At the r2SCAN+rVV10 level, ScZr12Al3 [P4/mmm] shows a D(E) averaged from about 0.4 eV below to about 0.4 eV above E_F of 0.982 states/eV per atom.
At the r2SCAN level, a (001)-oriented surface of Y6Rh5Ga [Immm] (21.7 Å slab) shows an E_surf of 1.3 J/m2.
At the PBEsol level, neutral Ag on the Sr site in Sr2AgAuO4 [C2/m] (24-atom simulation cell) (remark: doubtful: the moment doesn't fit the electron count, so bands are partly filled on this k-mesh) shows a total spin magnetic moment of the cell of 0.680 Bohr magnetons and a highest spin moment of any atom of 0.162 Bohr magnetons.
According to SevenNet-0 (machine-learned potential), RbGeSbBr6 [P312] has an average volume per atom of 41 Å³/atom.
According to PBEsol, a neutral Si vacancy defect in TiIrSi [Pnma] (24-atom cell, chemical potentials of the pure elements) has an E_form of 3.6 eV.
At the HSE06 level, ZrTi3O8 [Cm] shows a calculated E_gap of 4.6 eV.
At the HSE06 level, KTaN2 [I-42d] shows an average volume per atom of 18 Å³/atom.
At the HSE06 level, S replacing P (site 4 of 6) in In6AlP6As [P1] (1 in every 12 substituted) shows a calculated largest eigenvalue gap in the neighborhood of the Fermi level of 1.233 eV and a calculated highest occupied to lowest unoccupied eigenvalue gap of 0.000 eV.